Calculated properties

gas-phase dissociation Al(vinyl)2⁻ → Al(vinyl)⁻ + C2H3 by ωB97M-V//ωB97X-D3(BJ) (remark: not checked against measurements) => E_diss at 0 K 3.32 eV
gas-phase dissociation ZnEt(OiPr)⁻ → Zn(OiPr) + C2H5⁻ by ωB97M-V//ωB97X-D3(BJ) (remark: not checked against measurements; the ion is at best metastable) => E_diss at 0 K 3.09 eV
Cl⁻ formation from gas-phase GaHFCl⁻ by neutral loss of GaHF by ωB97M-V//ωB97X-D3(BJ) (remark: not checked against measurements) => E_diss at 0 K 1.87 eV
F⁺ elimination from TeOF₃⁺ in vacuum to yield TeOF₂ by ωB97M-V//ωB97X-D3(BJ) (remark: not checked against measurements; a ground state's spin is unsure) => E_diss at 0 K 8.38 eV
NCO⁻ + SbCl₂ fragmentation channel of gas-phase SbCl₂(NCO)⁻ by ωB97M-V//ωB97X-D3(BJ) (remark: not checked against measurements) => E_diss at 0 K 1.79 eV
the gas-phase dissociation Ru(EtCp)Et⁺ → Ru(EtCp)⁺ + C2H5 by ωB97M-V//ωB97X-D3(BJ) (remark: not checked against measurements) => E_diss at 0 K 2.26 eV
gas-phase F-loss channel [PF₂Cl]⁺ → [PFCl]⁺ + F by ωB97M-V//ωB97X-D3(BJ) (remark: not checked against measurements) => E_diss at 0 K 3.24 eV
the gas-phase dissociation HfCl4(CO)⁻ → HfCl3(CO)⁻ + Cl by ωB97M-V//ωB97X-D3(BJ) (remark: not checked against measurements) => E_diss at 0 K 4.43 eV
SbHCl₂⁺(g) dissociating from its rearranged geometry to SbCl₂(g) and H⁺(g) by ωB97M-V//ωB97X-D3(BJ) (remark: not checked against measurements) => E_diss at 0 K 6.95 eV
removal of one neutral fluorine atom from gaseous AlFI₂⁻ to leave AlI₂⁻ by ωB97M-V//ωB97X-D3(BJ) (remark: not checked against measurements) => E_diss at 0 K 5.17 eV
unimolecular decomposition of isolated Ru(CO)⁺ to CO and Ru⁺ by ωB97M-V//ωB97X-D3(BJ) (remark: not checked against measurements; an atom's spin-orbit lowering may be too small) => E_diss at 0 K 1.39 eV
gas-phase dissociation HfMe(NMe2)⁻ → Hf(NMe2) + CH3⁻ by ωB97M-V//ωB97X-D3(BJ) (remark: not checked against measurements; more diffuse functions might bind the anion more) => E_diss at 0 K 3.07 eV
the gas-phase dissociation TaH2F3⁺ (rearranged) → TaH2F2 + F⁺ by ωB97M-V//ωB97X-D3(BJ) (remark: not checked against measurements) => E_diss at 0 K 14.14 eV
the gas-phase dissociation BMe2(OAc)⁻ → BMe2⁻ + OAc by ωB97M-V//ωB97X-D3(BJ) (remark: not checked against measurements; the ion is at best metastable; a dipole-bound anion wouldn't show in this basis) => E_diss at 0 K 5.41 eV
N⁺ elimination from FCN⁺ in vacuum to yield CF, parent molecule: cyanogen fluoride by ωB97M-V//ωB97X-D3(BJ) (remark: not checked against measurements) => E_diss at 0 K 8.70 eV
gas-phase dissociation Ge(OH)(dmap)⁻ (rearranged) → Ge(OH)⁻ + dmap, dmap: 1-dimethylamino-2-propoxo by ωB97M-V//ωB97X-D3(BJ) (remark: not checked against measurements; the ion is at best metastable; a dipole-bound anion wouldn't show in this basis) => E_diss at 0 K 3.59 eV